DFT results

Σ5 (210)[001] symmetric tilt boundary in fcc Cu containing interstitial B, one B atom per 0.14 nm² of boundary, pulled along its normal at 0 K with the lateral lattice held, 30-site bicrystal 3.6 Å across at its narrowest with boundaries 12 Å apart / PBEsol (remark: not checked against measurements; too small to tell from the scatter between runs) / change in the ideal tensile strength from the clean boundary's: 6.0 %